Task: estimate the r²SCAN+rVV10//rev-vdW-DF2 result for the reaction MoH2(Cp)* → MoH2* + (Cp)* on Mo(321) (remark: this method puts whole depositions too far uphill).
Answer: Δ<sub>r</sub>E for separately adsorbed species -0.17 eV

Task: estimate the rev-vdW-DF2 result for the dissociation step *CHC(C)C → *CHCC + *C on the (10-15) facet of Ru (remark: not checked against measurements).
Answer: Δ<sub>r</sub>E for separately adsorbed species -1.18 eV